Simulation summary

Task: estimate the DFT (r2SCAN) result for Ti2NbMoC4 (No. 10).
Answer: mean density of states in a window of roughly ±0.2 eV centred on E_F 0.361 states/eV per atom

Q: What does LAK give for TaNbRu6 (No. 123) (+1.6% (001) biaxial strain)?
A: The mean density of states in a window of roughly ±0.2 eV centred on E_F is 1.044 states/eV per atom.

Task: estimate the vdW-DF-cx result for Ag5CuSn2 (Pmm2) (-2% biaxial strain in the (010) plane).
Answer: mean density of states in a window of roughly ±0.2 eV centred on E_F 0.269 states/eV per atom and mean in-plane stress σ_∥ (positive = tensile) -2.580 GPa

Q: What does DFT-PBEsol give for HfTiSi4 (No. 38) (uniaxial strain ε = -1% along [100])?
A: The mean density of states in a window of roughly ±0.2 eV centred on E_F is 0.233 states/eV per atom, the strain-induced change in total energy is 1.254 meV/atom and the uniaxial stress (+ tensile, − compressive) is -2.583 GPa.

Q: What does DFT-PBEsol give for Pt5SbPb (P4/mmm)?
A: The mean density of states in a window of roughly ±0.2 eV centred on E_F is 0.693 states/eV per atom.

Q: What does DFT-PBE give for rock-salt LaSb (No. 225)?
A: The mean density of states in a window of roughly ±0.2 eV centred on E_F is 0.131 states/eV per atom.

Task: estimate the DFT (LDA) result for CaCdZnSb2 (No. 156) (-1% (0001) biaxial strain).
Answer: mean density of states in a window of roughly ±0.2 eV centred on E_F 0.028 states/eV per atom

Task: estimate the DFT-PBE result for AsAlNSb (No. 156).
Answer: mean density of states in a window of roughly ±0.2 eV centred on E_F 0.142 states/eV per atom